DFT results

formula; symmetry; theory; static permittivity
Sr2Al2GeO7; P2_1; DFT-r2SCAN; 8.0
Cs2CoCl4; Pnma; r2SCAN+U+rVV10 and HSE06; 6.4
Li2RuF6; P4_2/mnm; r2SCAN and HSE06; 6.5
Ba2Mg2As3; C2/m; r2SCAN and r2SCAN+rVV10; 16.3